[DFT (r2SCAN)] TiFeCoNi intermetallic [Pmmm]: computed energy gap = 0.00 eV
[DFT (r2SCAN)] potassium carbide K2C2 [I41/acd]: computed energy gap = 3.52 eV
[hybrid DFT (HSE06)] nickel palladium sulfide NiPd2S2 [Ibam]: computed energy gap = 0.00 eV
[r2SCAN+rVV10] C10H14O3S2 [P21]: computed energy gap = 2.75 eV
[hybrid DFT (HSE06)] C15H15N3O5S [P-1]: computed energy gap = 4.72 eV
[hybrid DFT (HSE06)] Pd5SnTe2 [I4/mmm]: computed energy gap = 0.00 eV
[hybrid DFT (HSE06)] thallium cobalt manganese sulfide TlCoMnS3 [P21/m]: computed energy gap = 0.77 eV
[hybrid DFT (HSE06)] barium tin nitride Ba7Sn3N2 [Cmmm]: computed energy gap = 0.00 eV